We ran GGA-PBEsol on strontium hexafluoroplumbate (Fm3̄m) and found that its computed E_gap is 3.77 eV.
When Cu₂InMnSe₄ (I4̄2m) is calculated with r²SCAN, the volume per atom is 23.4 Å^3/atom.
When Mg₄TaNbN₆ (C2) is calculated with r2SCAN+D3(BJ)-ATM, the conduction-band effective mass is 0.42 m_e.
We ran WC on CrB-type YGe (+0.8% biaxial strain in the (001) plane) and found that its density of electronic states g(E) within roughly 0.2 eV on either side of the Fermi level is 0.506 states/eV per atom and its mean magnitude of the group velocity on the Fermi surface is 4.533 10⁵ m/s.
When Be₄Si₃CN₈ (C2) is calculated with GGA-PBEsol, the reciprocal of the direction-averaged inverse hole effective mass is 1.242 m_e, the GH is 155.0 GPa, the Hill-averaged Young's modulus is 382.0 GPa, the highest zone-center phonon frequency of the computed cell is 1023 cm⁻¹, the Voigt-Reuss-Hill Poisson ratio ν_VRH is 0.232 and the vL (polycrystal) is 11.89 km/s.
When Ga₂Al₃Se₈ (C2/m) is calculated with rVV10 (remark: doubtful: it includes the strain energy of another functional's geometry), the E_form is -0.60 eV atom⁻¹.
When RbLiSnCl₆ (P312) (at 1 GPa) is calculated with r2SCAN+D3(BJ) (remark: without LO-TO splitting), the highest Γ-point phonon frequency is 334 cm⁻¹.
When KMgCuS₂ (P2/c) (+4.5% shear strain between [001] and [010]) is calculated with r²SCAN, the strain energy is 2.481 meV/atom and the stress in shear is 0.749 GPa.
We ran GGA-PBEsol on Nb₃Pd (Pm3̄n) (remark: doubtful) and found that its EPC constant λ is 2.180 and its electron mean free path at 300 K is 0.824 nm.
When MgLaY (I4mm) is calculated with PET-OMat-S (machine-learned potential), the volume per atom is 31.2 Å^3/atom.
We ran PET-OMAD-S (machine-learned potential) on AgCu5 (P4/mmm) (-0.75% uniaxial strain along [110]) (remark: without LO-TO splitting) and found that its highest Γ-point phonon frequency is 246 cm⁻¹.
When Sr3Ag2Mg2P4 (P-3m1) (-2% biaxial strain in the (10-10) plane) is calculated with r²SCAN (remark: without LO-TO splitting), the highest Γ-point phonon frequency is 356 cm⁻¹.